Calculated properties

Mo₃ReSb₂S₄ [Pm, #6]; PBE; mean distance from Mo to its 3 nearest neighbours: 2.367 Å; mean distance from Re to its 3 nearest neighbours: 2.343 Å